formula  system  method  remark  result
a Si dangling bond (backed by three C) near the interface of nitrided SiO2 on the polar faces of 4H-SiC  0.7 Å into the 4H-SiC from interface 1, the Si face, (0001), of 4H-SiC against nitrided SiO2, total charge 0, reaction: Si• + H2 → Si-H + H  r²SCAN  one path at one site in one model; a doubtful saddle; no saddle lies above both ends; the same calculation in HSE06 missed its lab check  barrier for the forward reaction 0.60 eV
V_O near the a-HfO2/a-InGa3Zn2O8 interface  2.0 Å into the amorphous HfO2 from interface 2, total charge +2, reaction: H in the O vacancy + H on a nearby anion → the vacancy + H2  r²SCAN  one path at one site in one model; the reactants have a lower arrangement; not checked against measurements  barrier for the forward reaction 0.88 eV; reaction energy 0.78 eV
silicon dangling bond with two O back-bonds and one Si back-bond near the SiO2/Si(110) interface  1.4 Å into the amorphous SiO2 from interface 1, total charge 0, reaction: Si• + HCl → Si-Cl + H  r²SCAN  one path at one site in one model; not checked against measurements  barrier for the forward reaction 0.60 eV; backward barrier 0.63 eV; reaction energy -0.03 eV
ordinary Zn–O bond in the vicinity of the interface of amorphous HfO2 on amorphous InGaZn4O7  0.2 Å into the amorphous HfO2 from interface 1, total charge 0, reaction: among the atoms of Zn-O + HF, a step that breaks Zn-O, Zn-O, Hf-O, Hf-F, Hf-O, Hf-O, Hf-F, Hf-O and O-H and forms Ga-O, Hf-O, Hf-O, Hf-O, Hf-F, Hf-F and O-H  r2SCAN+rVV10  one path at one site in one model; a more direct path may be much lower; not checked against measurements  barrier for the forward reaction 1.64 eV; backward barrier 1.23 eV
V_N near the interfaces of Si3N4 on polar-terminated GaN  3.3 Å into the GaN from interface 2, the N face, (000-1), of GaN against Si3N4, total charge +2, reaction: H in the N vacancy → the vacancy + H on a nearby anion  HSE  one path at one site in one model; a higher saddle may be missing; not checked against measurements  barrier for the forward reaction 1.62 eV; backward barrier 2.27 eV
silicon dangling bond with two N neighbors and one O neighbor, near the interface between Si(001) and Si2N2O  3.4 Å into the amorphous Si2N2O from interface 2, total charge 0, reaction: Si-H + HF → Si-F + H2  HSE  one path at one site in one model; the reactants have a lower arrangement; not checked against measurements  barrier for the forward reaction 1.52 eV; reaction energy -0.72 eV
V_O near the a-SiO2/a-InGaZnO4 interface, model 2  5.4 Å into the amorphous SiO2 from interface 1, total charge 0, reaction: Si-Si + a free H atom → Si• + H-Si, or a bridge of H  r2SCAN+rVV10  one path at one site in one model; the start was held apart, and is no minimum; a doubtful saddle; no saddle lies above both ends; not checked against measurements  barrier for the forward reaction 0.00 eV
V_O near the a-HfO2/1L-WSe2 interface  3.2 Å into the amorphous HfO2 from interface 1, total charge +1, reaction: H in the O vacancy → the vacancy + H on a nearby anion  r2SCAN+rVV10  one path at one site in one model; an end point may not be fully relaxed; not checked against measurements  barrier for the forward reaction 1.99 eV; backward barrier 0.08 eV; reaction energy 1.91 eV
V_O near the a-Al2O3/bixbyite-In2O3(001) interface  1.9 Å into the amorphous Al2O3 from interface 1, total charge +2, reaction: H in the O vacancy + H on a nearby anion → the vacancy + H2  HSE  one path at one site in one model; not checked against measurements  barrier for the forward reaction 1.62 eV; backward barrier 0.62 eV; reaction energy 0.99 eV
Si dangling bond (back-bonded to two Ge and one Si) near the HfO2/SiO2/Si0.75Ge0.25(001) interface with Si0.75Ge0.25 strained to Si  0.6 Å into the Si0.75Ge0.25 from interface 4, the lower (001) face of Si0.75Ge0.25 against SiO2, total charge 0, reaction: Si• + NH3 → Si-NH2 + H  r²SCAN  one path at one site in one model; the bonds that change differ from those named; the released atom ends up bonded, not free; not checked against measurements  barrier for the forward reaction 1.25 eV; backward barrier 0.44 eV; reaction energy 0.80 eV
Ge•(Si₂Ge) dangling bond near the relaxed Si0.75Ge0.25(001)/SiO2 boundary  0.9 Å into the Si0.75Ge0.25 from interface 1, total charge 0, reaction: Ge• + H2 → Ge-H + H  HSE  one path at one site in one model; the released atom ends up bonded, not free; an end point may not be fully relaxed; this method missed its lab check  barrier for the forward reaction 1.24 eV; backward barrier 0.48 eV; reaction energy 0.77 eV
V_O near the a-Al2O3/a-InGa3Zn2O8 interface  1.3 Å into the amorphous Al2O3 from interface 2, total charge +2, reaction: H in the O vacancy + H on a nearby anion → the vacancy + H2  HISS  one path at one site in one model; the reactants have a lower arrangement; not checked against measurements  barrier for the forward reaction 0.89 eV; reaction energy 0.41 eV
V_O near the a-HfO2/a-InGaZnO4 interface  2.6 Å into the amorphous InGaZnO4 from interface 2, total charge 0, reaction: the O vacancy + H2 → 2 H on its cations  HISS  one path at one site in one model; not checked against measurements  barrier for the forward reaction 0.62 eV; backward barrier 1.36 eV; reaction energy -0.74 eV
V_O defect in the interface region of Si4O5N2 on Si(001)  4.7 Å into the amorphous Si4O5N2 from interface 1, total charge 0, reaction: among the atoms of Si-Si + a free H atom, a step that forms Si-H  RPBE  one path at one site in one model; a more direct path may be much lower; the start was held apart, and is no minimum; a doubtful saddle; no saddle lies above both ends; more than one step, with one saddle converged; not checked against measurements  barrier for the forward reaction 0.00 eV
V_O near the a-HfO2/a-In3GaZn2O8 interface  1.4 Å into the amorphous HfO2 from interface 2, total charge +1, reaction: H in the O vacancy → the vacancy + H on a nearby anion  r²SCAN  one path at one site in one model; not checked against measurements  barrier for the forward reaction 1.22 eV; backward barrier 0.94 eV; reaction energy 0.28 eV
regular Si-Si bond near the interface of SiO2 on relaxed Si0.25Ge0.75(001)  0.7 Å into the Si0.25Ge0.75 from interface 2, total charge 0, reaction: Si-Si + H2 → Si-H + H-Si  RPBE  one path at one site in one model; a route with other bond changes is lower; not checked against measurements  barrier for the forward reaction 1.56 eV; backward barrier 1.92 eV
an O vacancy near the interface of amorphous Al2O3 on amorphous InGaZnO4  2.4 Å into the amorphous InGaZnO4 from interface 1, total charge +1, reaction: H in the O vacancy → the vacancy + H on a nearby anion  HISS  one path at one site in one model; the reactants have a lower arrangement; not checked against measurements  barrier for the forward reaction 1.53 eV
V_O near the a-ZrO2/a-Al2O3 interface  0.1 Å into the amorphous Al2O3 from interface 1, total charge +1, reaction: H in the O vacancy → the vacancy + H on a nearby anion  r²SCAN  one path at one site in one model; an end point may not be fully relaxed; the reactants have a lower arrangement; not checked against measurements  barrier for the forward reaction 2.06 eV; reaction energy 1.46 eV
a regular O atom near the interface of amorphous SiO2 on β-Ga2O3(-201)  0.4 Å into the amorphous SiO2 from interface 2, total charge +1, reaction: O-H → H on another O, sought towards the channel's middle  HISS  one path at one site in one model; not checked against measurements  barrier for the forward reaction 0.73 eV; backward barrier 0.30 eV; reaction energy 0.43 eV
Si_2O≡Si• center near the interface in model 2 of HfO2/SiO2 on Si(001)  0.5 Å into the Si from interface 4, the lower (001) face of Si against SiO2, total charge 0, reaction: Si• + H2 → Si-H + H  HISS  one path at one site in one model; the released atom ends up bonded, not free; the same calculation in HSE06 missed its lab check  barrier for the forward reaction 1.06 eV; backward barrier 1.40 eV; reaction energy -0.34 eV
trivalent Si center back-bonded to two Si atoms and one O atom near the Si(001)/HfO2 interface  0.4 Å into the Si from interface 1, the upper (001) face of Si against HfO2, total charge 0, reaction: Si• + H2O → Si-OH + H  r²SCAN  one path at one site in one model; the released atom ends up bonded, not free; not checked against measurements  barrier for the forward reaction 1.32 eV; backward barrier 1.65 eV; reaction energy -0.33 eV
a Ga dangling bond (backed by two As and one O) near the interface of Al2O3 on Ga-terminated GaAs(001)  0.5 Å into the GaAs from interface 2, the lower cation-terminated (001) face of GaAs against Al2O3, total charge 0, reaction: Ga• + H2 → Ga-H + H  HISS  one path at one site in one model; the released atom ends up bonded, not free; not checked against measurements  barrier for the forward reaction 0.65 eV; backward barrier 0.76 eV; reaction energy -0.11 eV
dangling bond on an As atom back-bonded to one As, one Ga and one In, near the interface between Al2O3 and In0.5Ga0.5As(001) terminated by As  1.4 Å into the In0.5Ga0.5As from interface 2, the lower As-terminated (001) face of In0.5Ga0.5As against Al2O3, total charge -1, reaction: As-H + H in a bond of the channel → bare As + H2  HISS  one path at one site in one model; the bonds that change differ from those named; not checked against measurements  barrier for the forward reaction 1.59 eV; backward barrier 1.43 eV; reaction energy 0.17 eV
Ga dangling bond with two Sb and one O back-bond near the Al2O3/Ga-terminated GaSb(001) interface  0.2 Å into the GaSb from interface 1, the upper cation-terminated (001) face of GaSb against Al2O3, total charge 0, reaction: Ga• + H2 → Ga-H + H  LC-ωPBE  one path at one site in one model; the released atom ends up bonded, not free; not checked against measurements  barrier for the forward reaction 1.71 eV